Computed values

compound, system, functional, remark, result
near-interface carbon interstitial in SiO2/4H-SiC(1-100), "in SiO2 (amorphous), d = 5.7 Å from interface 1, bonded neighbours 1 O + 1 Si and 1 O + 2 Si in charge states +2 and -2, respectively", HSE06, one site in one model, "net spin magnetic moment in charge state 0 0.00 μB; nearest-neighbour distance of the C atom (C–O), q = 0 1.211 Å; IAO-based partial atomic charge on C at total charge 0 -0.19 e"
interstitial Se inside the layer in free-standing monolayer WSe2 (2H) under 2% biaxial compression, -, HSE06, "the same atoms are lower as another defect; may be a broken-symmetry spin state; such sites, shapes and spins missed their lab check", net spin polarization N_↑ − N_↓ in the 0 charge state 0.0 μB